Calculated properties

HSE12s gives a neutral Sr vacancy in Sr2Pt3AgAl4 [P-4m2] (30-atom cell) an average DOS within approximately ±0.4 eV of the Fermi level of 0.416 states/eV per atom.
r2SCAN+rVV10 gives tetragonal VNi12Sb3 [P4/mmm, #123] an average DOS within approximately ±0.4 eV of the Fermi level of 0.811 states/eV per atom.
r2SCAN+SOC gives a C(i)[0] center in hexagonal LaZnSi [P63/mmc, #194] (supercell of 36 atoms) an average DOS within approximately ±0.4 eV of the Fermi level of 0.468 states/eV per atom.
r2SCAN+rVV10 gives a Fe(Cu) center (site 1 of 6) in trigonal Co2NiCu3 [P3m1, #156] (16.7% Fe-doped) an average DOS within approximately ±0.4 eV of the Fermi level of 0.738 states/eV per atom, a spin polarization near the Fermi level of -57.70 %, a total magnetic moment per cell of 11.24 μ_B and a maximum local spin moment of 2.827 μ_B.
rev-vdW-DF2 predicts that rhombohedral Sc4Rh2PdZn [R-3m, #166] has an average DOS within approximately ±0.4 eV of the Fermi level of 0.621 states/eV per atom.
DFT-r2SCAN gives a neutral Sr interstitial in SrRh6SbAs3 [P-6m2] (33-atom cell) an average DOS within approximately ±0.4 eV of the Fermi level of 0.455 states/eV per atom.
DFT-r2SCAN predicts that a Mg(Ti) center (site 2 of 2) in hexagonal Ti4InC2P [P-6m2, #187] (sublattice concentration 1/16) has an average DOS within approximately ±0.4 eV of the Fermi level of 0.468 states/eV per atom.
HSE03 predicts that a V(Ca)[0] center in tetragonal Ca2AgIn5 [I4/mmm, #139] (supercell of 32 atoms) has an average DOS within approximately ±0.4 eV of the Fermi level of 0.434 states/eV per atom.
DFT-PBEsol gives triclinic Ba2Mg3Si4 [P-1, #2] an average DOS within approximately ±0.4 eV of the Fermi level of 0.298 states/eV per atom.
SCAN+rVV10 gives tetragonal Mg2Y4MnCrB2 [I4/mmm, #139] (remark: doubtful: the average over energy may be far from the value at the Fermi level itself, and can even change the other way) an average DOS within approximately ±0.4 eV of the Fermi level of 0.529 states/eV per atom.
HSE12 predicts that trigonal HfTi3As2P2 [P3m1, #156] has an average DOS within approximately ±0.4 eV of the Fermi level of 0.244 states/eV per atom.
HSEsol+SOC gives a Na(Al) center in fluorite-type AuAl2 (12.5% Na-doped) an average DOS within approximately ±0.4 eV of the Fermi level of 0.297 states/eV per atom.